{"formula": "wurtzite AlN", "sg": "P63mc", "case": "Ga on Al's site next to a vacancy of Al, charge 0, spin 3/2, about Cs symmetry, nucleus: N with 3 Al at 1.86 to 1.88 Å, with the most spin, mean of 2 alike", "xc": "HSE06", "smallest-magnitude principal value of the ¹⁴N hyperfine tensor [MHz]": -0.22, "¹⁴N A-tensor eigenvalue of intermediate magnitude [MHz]": -0.23, "A(¹⁴N) principal value (largest in magnitude) [MHz]": 32.1, "core contribution to A_iso(¹⁴N) [MHz]": -10.8}
{"formula": "gallium nitride", "case": "Li(Ga)–Mg(Ga) complex, charge -1, spin 1, about Cs symmetry, nucleus: N with 2 Ga at 1.92 Å, 1 Mg at 2.04 Å and 1 Li at 2.19 Å, with the most spin", "xc": "HSE06", "smallest-magnitude principal value of the ¹⁴N hyperfine tensor [MHz]": -5.72, "¹⁴N A-tensor eigenvalue of intermediate magnitude [MHz]": -6.58, "A(¹⁴N) principal value (largest in magnitude) [MHz]": 48.2, "core contribution to A_iso(¹⁴N) [MHz]": -18.6}